crystal, space group, theory, result
ordered Mg0.5Zn0.5Pd, P4/mmm, r²SCAN, elastic shear modulus 53 GPa; modulus of elasticity in tension 141 GPa
Ca2AlCl7, C2, r²SCAN, formation energy from the elements -2.34 eV/atom
LiNbO3-type FeScO3, -, GGA-PBE, volumetric mass density 4.48 g/cm^3; energy relative to the most stable decomposition products 48 meV per atom; cohesive energy of the solid 6.04 eV/atom
KCaBi, Pnma, r2SCAN+rVV10, elastic shear modulus 13.4 GPa; modulus of elasticity in tension 33.9 GPa